Calculated properties

r2SCAN+rVV10 run on a single W adatom on monolayer 1T-PtS2 (remark: this method missed its lab check on barriers; the adatom is metastable, as it's lower once it enters or rearranges the surface; it may sink or react before it hops; the program warned about an electronic state; assumes that the spin changes freely along the path) finished: hopping barrier along the easiest diffusion direction = 0.861 eV
HSE06+D3(BJ) run on interstitially incorporated H close to where an amorphous Al2O3 film meets a single layer of WSe2, 4.8 Å inside a-Al2O3 from interface 1, coordinated by 1 O (q = +1) or 2 Al (q = -1) (remark: one site in one model; shallow levels aren't counted; includes a wider rearrangement of the stack; its depth differs with its charge) finished: ground-state charge for an electron chemical potential at the VBM of monolayer WSe2 = 1 e, q_stable (E_F = E_CBM of monolayer WSe2) = -1 e
HISS + transition-state theory with r2SCAN prefactors run on H_i defect in amorphous In-W oxide, cation ratio In:W = 5:1, N = 165 atoms, sample 5 (remark: a learned potential made the glass; the activation energy is too high, to judge by measurements on In-Ga-Zn oxides) finished: log₁₀ D_eff (cm² s⁻¹) at 100 °C, accounting for trapping in charge state -1, with the Fermi level at the conduction-band minimum = -17.6, log₁₀ D_eff (cm² s⁻¹) at 200 °C, accounting for trapping in charge state -1, with the Fermi level at the conduction-band minimum = -13.9, log₁₀ D_eff (cm² s⁻¹) at 300 °C, accounting for trapping in charge state -1, with the Fermi level at the conduction-band minimum = -11.5, log₁₀ D_eff (cm² s⁻¹) at 400 °C, accounting for trapping in charge state -1, with the Fermi level at the conduction-band minimum = -9.9
optB88-vdW//rev-vdW-DF2 run on the reaction NH3* + O* → NH2* + OH* on Ru(10-15) precovered with 8.9 O per nm², 1.35 nm² cell (remark: not checked against measurements; the layer rearranges into a higher form than its reference, and a lower one may exist; the search may have missed a lower arrangement of the layer) finished: energy of reaction with all species adsorbed separately = -0.02 eV
r2SCAN with semicore states run on amorphous In-Zn oxide (In:Zn = 1:3), O atom (bonded to 2 In and 2 Zn at 1.97 to 2.34 Å), defect-free, quenched sample 5 (remark: such values missed their lab check; a learned potential made the glass) finished: ¹⁷O quadrupolar coupling constant C_Q = -1.98 MHz
PBEsol on r2SCAN geometries run on additional iridium atom in the amorphous Ta3N5 matrix, electron chemical potential at midgap (remark: not checked against measurements; a learned potential made the glass) finished: preferred charge state = 3 e
HSE06-D3(BJ)//r2SCAN+rVV10 with a ωB97M-V cluster correction run on α-cristobalite SiO2(101) surface with a coverage of 4.9 Cl/nm², etch step (*O)2SiCl2 + Cl2(g) → (*O)SiCl3 + *OCl (Cl2 breaking the Si-O back bond; once the site has reacted with 1 HCl), supercell cross-section 1.63 nm² (remark: r2SCAN+rVV10 missed its lab check on barriers; a lower path may exist) finished: reaction barrier measured from the adsorbed initial state = 3.23 eV, relative TS energy (separated reactants = 0) = 2.95 eV, reverse barrier = 1.64 eV, ΔE‡_overall (maximum of E_j − E_i with state j after state i) = 3.23 eV
DFT (r2SCAN) run on In-Ga-Zn oxide (amorphous, 10:1:1 metal atomic ratio), O atom (bonded to 3 In and 1 Zn; 3.85 Å from the defect) at an O vacancy (charge 0; the missing O was bonded to 3 In and 1 Zn; nearest metals In at 2.1 Å, In at 2.1 Å, Zn at 2.6 Å, In at 2.9 Å and Zn at 3.7 Å) (remark: such values missed their lab check; a learned potential made the glass) finished: ¹⁷O quadrupolar coupling constant C_Q = 3.31 MHz, quadrupolar asymmetry parameter η_Q = 0.65
r2SCAN on HSE06 geometries run on sapphire (Al2O3), cadmium substitutional on aluminum, charge 0, spin 1/2, about C1 symmetry, nucleus: Cd with 6 O at 2.03 to 2.23 Å, part of the defect, 2.18 Å from the atom with the most spin (remark: the isotropic part lacks core polarization) finished: isotropic hyperfine parameter a(¹¹¹Cd) = 309 MHz, axial hyperfine parameter b of ¹¹¹Cd (defined by A∥ = a + 2b) = -65.1 MHz
RPBE on r2SCAN geometries run on Ta2N (space group P-31m), Pt migration by the vacancy mechanism, on Ta's site, paired with a vacancy of Ta, rich limits set by the pure elements or spontaneous vacancies, ignoring other compounds (remark: the same calculation in r2SCAN missed its lab check; diffusion in real samples may be far faster) finished: Q with thermal equilibrium vacancies (Ta-rich limit) = 5.20 eV, Q with thermal equilibrium vacancies (N-rich limit) = 4.03 eV
r2SCAN ΔSCF run on alpha-quartz GeO2 (space group P3121), F on O's site next to Y on Ge's site, charge -2, atom: O with 1 Ge at 1.70 Å and 1 Y at 2.12 Å, 2.1 Å from the defect (remark: such values missed their lab check) finished: O 1s core-level shift relative to the perfect crystal = -2.76 eV, initial-state O 1s binding-energy shift with respect to the pristine crystal = -2.62 eV, screening contribution to the O 1s binding-energy shift with respect to the pristine crystal = -0.14 eV
harmonic transition-state theory on r2SCAN+rVV10//rev-vdW-DF2 run on elementary step *HfNF2 → *HfF2 + *N on the Hf/N-terminated (100) facet of HfN (remark: the same calculation in rev-vdW-DF2 missed its lab check on barriers; the saddle has no imaginary mode on a rigid slab; a much lower path may exist) finished: log10 of the rate constant of the forward reaction in s⁻¹ at 200 °C = -17.9, log10 of the rate constant of the forward reaction in s⁻¹ at 300 °C = -12.4, log10 of the rate constant of the forward reaction in s⁻¹ at 400 °C = -8.5, lg(k_rev/s⁻¹) at 300 °C, site-normalised, unit coverages = 6.8
PBEsol on r2SCAN+rVV10 geometries run on wurtzite Al0.67Sc0.33N(0001) thin-film capacitor with its top and bottom Mo(110) electrodes shorted together, 8 cation planes thick, ordered alloy with zigzag chains of the rarer cation, bcc Mo strained to fit the film, abrupt single-domain model, with 1/3 N removed for each outermost cation at its top interface, polarized away from the top interface (remark: the same calculation in HSE06 missed its lab check) finished: n-type Schottky barrier with polarisation pointing away from the interface = 0.62 eV, electron barrier height for polarization directed toward the interface = 1.20 eV, depth of the valence-band maximum below the electrode Fermi level (P away from the interface) = 2.23 eV, p-type SBH (polarization into the interface) = 1.65 eV
RPBE//rev-vdW-DF2 run on HCO adsorbed on a (211) iridium surface already carrying 1.6 acetylacetonate groups per square nanometer, 1.82 nm² cell, acac: acetylacetonate (remark: the same calculation in rev-vdW-DF2 missed its lab check on clean surfaces; the layer has a lower arrangement that the search missed; the search may have missed a lower arrangement of the layer; the clean surface's cell may differ in width) finished: adsorption energy penalty vs. the clean surface (positive = weaker binding) = 0.07 eV
hybrid DFT (HSE06) run on diamond cubic Si (space group Fd-3m), Bi on Si's site next to interstitial Si, charge 0, spin 1/2, about Cs symmetry, nucleus: Si with 3 Si at 2.29 to 2.34 Å and 1 Bi at 2.53 Å, part of the defect, 2.53 Å from the atom with the most spin (remark: the isotropic part lacks core polarization) finished: isotropic hyperfine interaction with the ²⁹Si nucleus = 7.81 MHz, silicon-29 dipolar hyperfine coupling constant (A∥ − A_iso)/2 = -1.29 MHz
optB88-vdW//rev-vdW-DF2 run on Co(CH3N(CH3)CH2CHN(CH3)CH3)* dissociating to Co* + CH3N(CH3)CH2CHN(CH3)CH3* on CoSi2(110) terminated by both Co and Si (remark: this method puts whole depositions too far uphill) finished: energy of reaction with all species adsorbed separately = -0.55 eV
harmonic transition-state theory on rev-vdW-DF2 run on reaction SiCl4* → SiCl3* + Cl* on Si-terminated C54-TiSi2(111) precovered with 3.3 (Cp) per nm², cell cross-section 1.82 nm^2 (remark: this method missed its lab check on clean surfaces' barriers; may be too fast, as any rise to the separated fragments isn't counted) finished: log10 of the rate constant of the forward reaction in s⁻¹ at 200 °C = 2.4, log10 of the rate constant of the forward reaction in s⁻¹ at 300 °C = 4.3, log10 of the rate constant of the forward reaction in s⁻¹ at 400 °C = 5.7, log10 γ (reaction probability per gas-phase collision with the surface, no blocking by the layer, 300 °C) = -8.2
r2SCAN on HSE06 geometries run on hexagonal La2O3 (space group P-3m1, No. 164), fluorine substitutional on oxygen next to an oxygen vacancy, charge -1, spin 1, on the O site with 6 La at a mean 2.73 Å and the O site with 4 La at a mean 2.39 Å, about Cs symmetry, nucleus: La with 6 O at 2.31 to 2.75 Å and 1 F at 2.93 Å, 3.71 Å from the atom with the most spin finished: Voronoi spin population of the atom = 0.144 electrons
ωB97X-D3(BJ) run on gaseous IrH(acac)2, acac: acetylacetonate finished: magnitude of the dipole moment = 0.65 D
r2SCAN ΔSCF on r2SCAN+rVV10 geometries run on monoclinic HfO2(-111) hydroxylated to 2.3 bridged and 2.3 terminal OH groups/nm², surface Hf atom (bonded to 6 O, and to O of the adsorbate; 1.6 Å below the adsorbate-free surface's top heavy atom) beside the adsorbed product of the step O-H* + O-AlMe(OiPr)* → (O)2Al(OiPr)* + CH4 (earlier: AlMe2(OiPr) monomer binds at O-H and loses Me as CH4), adsorbed at a surface density of 0.76 × 10¹⁴ per cm² (remark: its lab check passed, but had no case like this; its calibration, in a metal, may not carry over; the product may have lower forms; less sure for a transition metal in a compound) finished: Hf 4f7/2 core ionization energy (relative to the vacuum level of the surface with no adsorbate, calibrated using one experimental peak) = 21.58 eV
optB88-vdW//rev-vdW-DF2 run on reaction C2H6* → 2 CH3* on Sc/Si-terminated ScSi(010) (axes c < a < b) (remark: the same calculation in rev-vdW-DF2 missed its lab check) finished: activation barrier relative to the adsorbed reactant = 2.12 eV, apparent activation energy relative to the gas-phase reactant = 1.71 eV
PBEsol ΔSCF on r2SCAN+rVV10 geometries run on bare Pt(111), Al atom (in C2H5Al; bonded to C, and to 3 Pt of the surface) of reacted AlEt3 (split into C2H5Al (on Pt) and 2 × C2H5 (on Pt)), coverage 0.94 per nm² (remark: its lab check passed, but had no case like this; its calibration, in a metal, may not carry over; other products may be lower) finished: Al 2p3/2 core-level binding energy (CLBE, Fermi-level reference, aligned to one measured peak) = 72.34 eV
DFT (r2SCAN) run on O vacancy complexed with added fluorine near the interface of an Al2O3 film with its Ge(001) substrate, 0.4 Å from the upper (001) face of Ge, interface 1, into amorphous Al2O3 (remark: one site in one model; shallow levels aren't counted; includes a wider rearrangement of the stack; its depth differs with its charge) finished: preferred charge state for a Fermi level at the Ge valence-band edge = 1 e, defect charge state with the Fermi level at the Ge conduction band edge = -1 e
r2SCAN-D4/SMD//B3LYP-D4 with no outer waters run on the aqueous conversion of [Ce(C2H3O2)2(OH)(H2O)3] (distorted dodecahedral, doublet, ligand bound by 4 carboxyl O) to [Ce(C2H3O2)2(OH)(H2O)3] (pentagonal bipyramidal, doublet, ligand bound by 3 carboxyl O), ligand, in any protonation state: acetate (remark: not checked against measurements; Ce's f orbital was held fixed, which can move it by several kJ/mol) finished: standard-state Gibbs free energy change (25 °C) = 5.3 kJ/mol
r2SCAN on HSE06 geometries run on antiferrodistortive SrTiO3, ruthenium substitutional on titanium, charge -1, spin 1/2, about C4h symmetry, nucleus: Ru with 6 O at 1.99 to 2.03 Å, part of the defect and with the most spin (remark: some of the distortion may be the host's own) finished: Voronoi spin population of the atom = 0.776 electrons
r2SCAN+rVV10 run on (2,4-dimethylpentadienyl)(ethylcyclopentadienyl)ruthenium adsorbed on bare β-Mo2N(001), undissociated, 0.69 molecules/nm² (remark: partly dissociated, with a bond stretched by over 18%; the surface is metastable, as it has a lower form) finished: closest bonding distance of adsorbate Ru to surface Mo = 2.51 Å, largest Δd(Ru-C) on adsorption = 2.301 Å, maximum change in C–C bond length upon adsorption = 0.069 Å, largest Δd(C-H) on adsorption = 0.025 Å
rev-vdW-DF2 run on a-InGaZnO4 surface at a coverage of 6.9 OH/nm², band of the antisymmetric deformation of CH3 bonded to C (4 modes per cell) at the reacting site before the step O-AlMe(OiPr)* + H2O → O-Al(OH)(OiPr)* + CH4 (earlier: AlMe2(OiPr) monomer binds at O-H and loses Me as CH4), supercell cross-section 1.2 nm² (remark: not checked against measurements; one small patch, and a learned potential made the glass) finished: out-of-plane IR intensity per cell = 5.6 km/mol
LAK on r2SCAN geometries run on In-Ga-Zn oxide (amorphous, 3:2:1 metal atomic ratio), O atom (bonded to 3 In at 2.05 to 2.28 Å), melt-quench model no. 5, without defects (remark: such values missed their lab check; a learned potential made the glass) finished: ¹⁷O quadrupolar coupling constant C_Q = 4.54 MHz
r2SCAN+rVV10 run on single Nb atom on freestanding InSe monolayer with one Se vacancy in the top Se layer, transition state for permeation through the layer (remark: the highest hop lies on one face, not in the crossing) finished: signed height from the midplane of the layer, positive above = -4.02 Å, Bader partial charge of niobium = 1.17 e, Hirshfeld moment on Nb = 2.17 Bohr magnetons, total spin moment M_tot = 3 Bohr magnetons, minimum Nb–Se separation = 2.48 Å, minimum Nb–In separation = 2.99 Å
DFT-PBEsol run on polar orthorhombic (Pca21) HfO2 with Ga on 9.38% of the cation sites and V on 9.38% of the cation sites, stress-free, one quasi-random Hf26Ga3V3O64 cell (remark: not checked against measurements; uncertain, as one strain is very soft) finished: arithmetic mean of the Voigt and Reuss bulk moduli = 159 GPa, shear modulus (Voigt–Reuss–Hill average) = 72 GPa
ωB97X-D3(BJ) run on transition state for the gas-phase ligand-exchange reaction SnCl4 + Ga(CH3)3 → Sn(CH3)Cl3 + Ga(CH3)2Cl, singlet-state reaction finished: incipient Ga–Cl bond distance = 2.54 Å, Mayer bond order of the forming Ga-Cl bond = 0.28
CCSD(T)//ωB97X-D3(BJ) run on vapor-phase oxidative addition (OA) step IrH(CO)3 + CH4 → IrH2(CH3)(CO)3 (remark: the same calculation in ωB97M-V missed its lab check on activation energies; its basis overbinds saddles with such heavy atoms, so the barrier is probably too low) finished: enthalpy barrier at 298 K with respect to the free reactants on the singlet potential energy surface = 89.9 kJ/mol